First-principles data

## intermetallic Y2CuIn (Fm-3m)
DFT-r2SCAN results
mean Bader charge (Y): 1.53 e
mean Bader charge (Cu): -1.22 e
mean Bader charge (In): -1.84 e

## FeGeIrO6 (P-31c)
r2SCAN+U results
states at Fermi level with spin-orbit coupling: 0.12 per eV per atom

## intermetallic LaYMg (I4mm)
DFT-r2SCAN results
nearest neighbours (Y–Mg): 3.31 Å
nearest neighbours (La–Mg): 3.48 Å

## intermetallic MgNiPt2 (Cmmm)
DFT-r2SCAN results
colour CIELAB (L*): 81
colour CIELAB (a*): 1
colour CIELAB (b*): 1
colour CIELAB (C*): 2

## Y6Te3Se2S (C2/m)
r2SCAN+rVV10 results
interband ε2 (3 eV): 3.3
interband ε2 (5 eV): 7.6

## Pb2PdBr6 (lead palladium bromide) (P2_1/c)
r2SCAN+rVV10 results
bulk over shear modulus: 2.54
longitudinal sound speed: 2.59 km/s
transverse sound speed: 1.31 km/s
mean sound speed: 1.47 km/s
Debye temperature: 143 K
minimum lattice thermal conductivity: 0.31 W/(m K)

## η-Mo6Fe6C
DFT-r2SCAN results
magnetisation: 0.95 T
spin polarisation at Fermi level: -1 %

## PdAlSi (palladium aluminum silicide) (F-43m)
DFT-r2SCAN results
volume: 16.1 Å³/atom